{"compound": "CuAu-ordered InGaP2", "space_group": "P-4m2, #115", "system": "(001) plane strained biaxially by -1%", "method": "GGA-PBE", "remark": "doubtful", "mean electronic relative permittivity": 11.46}
{"compound": "ScAlN2", "space_group": "P3m1, #156", "system": "under an applied pressure of 9 GPa", "method": "DFT-LDA", "mean electronic relative permittivity": 5.922}
{"compound": "NaCl-type NaH", "system": "(001) plane strained biaxially by -0.5%", "lab value": "unstrained NaH (B1, Fm-3m): refractive index = 1.47 (at 589 nm)", "method": "AM05", "mean electronic relative permittivity": 3.217, "long-wavelength refractive index (mean over directions)": 1.794, "birefringence (extraordinary less ordinary index)": 0.004}
{"compound": "cubic CsO4Cl", "system": "uniaxial strain ε = -1% along [110]", "lab value": "unstrained CsO4Cl (Pnma): refractive index = 1.479 (at 589 nm)", "method": "GGA-PBE", "mean electronic relative permittivity": 2.094, "long-wavelength refractive index (mean over directions)": 1.447}
{"compound": "CsRbFCl", "space_group": "P4mm, #99", "method": "PBE+D3(BJ)", "mean electronic relative permittivity": 2.178, "long-wavelength refractive index (mean over directions)": 1.476, "birefringence (extraordinary less ordinary index)": -0.005}
{"compound": "luzonite-type InGa3P4", "method": "GGA-PBEsol", "remark": "doubtful", "mean electronic relative permittivity": 10.98, "long-wavelength refractive index (mean over directions)": 3.313}
{"compound": "Na2O6IBr", "space_group": "Cm, #8", "method": "GGA-PBEsol", "mean electronic relative permittivity": 2.329, "long-wavelength refractive index (mean over directions)": 1.526}
{"compound": "Al3BN4", "space_group": "P-43m, #215", "system": "(001)-plane biaxial strain: +3.6%, cell clamped out of plane", "method": "GGA-PBE", "mean electronic relative permittivity": 4.990, "long-wavelength refractive index (mean over directions)": 2.234, "birefringence (extraordinary less ordinary index)": -0.002}
{"compound": "elpasolite Cs2LiLaCl6", "space_group": "Fm-3m, #225", "system": "+1.5% shear deformation between [001] and [110]", "method": "GGA-PBEsol", "mean electronic relative permittivity": 3.025, "long-wavelength refractive index (mean over directions)": 1.739}
{"compound": "HgF2", "space_group": "Fm-3m, #225", "method": "GGA-PBE", "remark": "doubtful", "mean electronic relative permittivity": 3.953, "long-wavelength refractive index (mean over directions)": 1.988}
{"compound": "InGaS2", "space_group": "P-3m1, #164", "system": "(0001)-plane biaxial strain: +1.5%, cell clamped out of plane", "method": "PBE+D3(BJ)", "remark": "doubtful", "mean electronic relative permittivity": 6.814, "long-wavelength refractive index (mean over directions)": 2.610}
{"compound": "InGa3Al2N6", "space_group": "P-4m2, #115", "system": "(001) plane strained biaxially by +1.5%", "method": "r2SCAN meta-GGA", "mean electronic relative permittivity": 5.591}